DFT results

Calculations on interstitial H near the interface of Al2O3 on cation-terminated In0.5Ga0.5As(001) (0.1 Å into the amorphous Al2O3 from interface 1, the upper cation-terminated (001) face of In0.5Ga0.5As against Al2O3, bonded to 1 O at charge +1, bonded to 1 O at charge -1) with HSE (remark: one site in one model; one charge is only metastable; the H stays a proton, with its electrons on the stack's own atoms; this method missed its lab check) yield a (0/-1) charge transition level above the VBM of In<sub>0.5</sub>Ga<sub>0.5</sub>As of 0.82 eV, a depth of the (0/-1) level below the In<sub>0.5</sub>Ga<sub>0.5</sub>As conduction band minimum of -0.30 eV, a (0/-1) charge transition level above the VBM of amorphous Al<sub>2</sub>O<sub>3</sub> of 3.17 eV and an energy from the 0/-1 transition level up to the amorphous Al<sub>2</sub>O<sub>3</sub> CBM of 2.26 eV.